Formula & Symmetry & Case & observed & Method & Remark & Result \\
\hline
tysonite-type BiF$_{3}$(0001) surface & - & 10.7 Å thick film & - & PBEsol+D3 & doubtful: it includes the strain energy of another functional's geometry & surface energy 0.5 J/m^2 \\
SnGeSe$_{2}$ & - & substitutional Bi impurity at the Se site (next to 2 Ge and 1 Sn) in a sheet, substituted fraction x = 1/16 & - & hybrid DFT (HSE06) & doubtful: it relaxed to a cell whose proportions differ from the given one's by over 8% & substitutional energy 1.8 eV \\
Nb$_{2}$MoGa$_{2}$(100) surface & #127 & 10.1 Å thick film & - & HISS & - & electronic density of states near the Fermi level (within about 0.2 eV) 0.453 states/eV per atom \\
Cu5Zn2Al & - & (100) film, about 7 Å thick ({110} on the underlying tetragonal axes), with Ga for the outermost Al & - & GAM & - & vacuum work function 4.2 eV \\
B2 Ir5 Mg2 Zn1 & P4/mbm, No. 127 & point defect Cu_Ir (14-fold site), 1 in every 20 substituted & - & DFT (r2SCAN) & - & length of lattice vector a 9.378 angstrom; unit-cell edge length c 2.920 angstrom; average of the 2 shortest interatomic distances from the doping site 2.213 angstrom; lattice volume change on a per-atom basis -0.192 % \\
AgAuAs$_{2}$O$_{4}$ & #6 & - & - & r2SCAN+D3(BJ) & - & crystal density 7.116 g/cm3; mean distance to the closest neighbouring atom 1.834 angstrom; length of lattice vector a 5.482 angstrom; lattice parameter b 2.922 angstrom; unit-cell edge length c 15.21 angstrom; ∠(a, c) of the conventional cell 96.43 ° \\
Ti$_{4}$C$_{2}$AsP & #187 & neutral interstitial Ti, vs. pure elements, 32 atoms/cell & - & DFT-PBEsol & - & defect formation energy 3.4 eV \\
V4InGaC2 & P-6m2 & (11-20) surface, 5.9 Å film & - & PET-OMat-S (machine-learned potential) & - & surface energy 2.4 J/m^2 \\
Cr6AlP & Pm-3 & neutral P vacancy, 32-atom cell & - & PBEsol+DMFT & - & largest lasting magnetic moment of any d shell in the paramagnetic regime 0.176 μ_B; largest instantaneous d-shell magnetic moment 1.972 μ_B \\
Ag5BiTe6 & C2/m & neutral Te-on-Ag antisite (site 1 of 3), 36-atom cell, from the pure elements & - & DFT-PBEsol & - & defect formation energy 0.1 eV \\
MoRu$_{6}$Al$_{5}$(001) surface & #71 & 19.0 Å thick film & - & hybrid DFT (HSE06) & - & vacuum work function 4.8 eV \\
Cr$_{5}$MoGe$_{2}$ & #115 & - & - & OFR2 & doubtful: it includes the strain energy of another functional's geometry & energy relative to the composition-weighted average of Cr$_{3}$Ge and Mo$_{3}$Ge in their Pm$\bar{3}$n forms 39.55 meV/atom \\
BaTiAs2O8 & P-3 & N substituting for O (4-fold site), 1 in 24 & - & DFT (r2SCAN) & - & computed maximum bandgap in the neighbourhood of the Fermi energy 1.633 eV; computed E$_{LUMO}$ − E$_{HOMO}$ 0.000 eV \\
Ag$_{2}$S$_{3}$(100) surface & #43 & 6.0 Å thick film & - & DFT (r2SCAN) & - & mean distance to the closest neighbouring atom 2.220 angstrom; film thickness measured between the outermost atomic centers 5.764 angstrom; min. internuclear distance 2.016 angstrom \\
SnPt$_{3}$S$_{4}$Se$_{4}$ & #8 & two-dimensional structure, 2 layers thick & - & HSE12+SOC & - & computed smallest valence-to-conduction band gap at the same k-point 1.774 eV \\
Co$_{2}$AlSi$_{2}$ & #164 & substitutional As impurity at the Co site, with 5.56% arsenic & - & DFT-PBEsol & - & electronic density of states near the Fermi level (within about 0.4 eV) 0.266 states/eV per atom \\
SnGeN2 & Ima2 & - & - & DFT-PBEsol & - & ΔH$_{f}$ 0.0 eV per atom \\
AgBrCl & #8 & two-dimensional structure, 1-layer slab & - & mBEEF & - & electronic density of states near the Fermi level (within about 0.2 eV) 1.038 states/eV per atom \\
RuRhZnSn(110) surface & #216 & 6.5 Å thick film & - & HISS+SOC & - & electronic density of states near the Fermi level (within about 0.2 eV) 0.335 states/eV per atom \\
In$_{2}$Ga$_{2}$S$_{3}$Se & #160 & neutral O in an interstitial position, 32-atom host supercell & - & r2SCAN50 & - & computed maximum bandgap in the neighbourhood of the Fermi energy 4.024 eV; computed E$_{LUMO}$ − E$_{HOMO}$ 4.024 eV \\
AlSnS2 & R-3m & neutral Al vacancy, 28-atom cell & - & DFT (LDA) & - & electronic density of states near the Fermi level (within about 0.4 eV) 0.105 states/eV per atom \\
CuInS$_{2}$(11$\bar{2}$0) surface & #160 & 9.7 Å thick film & bulk CuInS2 (chalcopyrite, I-42d): band gap 1.55 eV & N12-SX & - & computed smallest valence-to-conduction band gap at the same k-point 0.986 eV \\
NbCo4Pt & F-43m & - & - & vdW-DF2 & - & electronic density of states near the Fermi level (within about 0.4 eV) 1.487 states/eV per atom; spin polarization near the Fermi level -54.27 %; largest on-site spin moment 1.131 μ_B \\
hcp Al & - & Ge on a lattice site, with 1.39% germanium & - & DFT (LDA) & doubtful & electronic density of states near the Fermi level (within about 0.4 eV) 0.468 states/eV per atom \\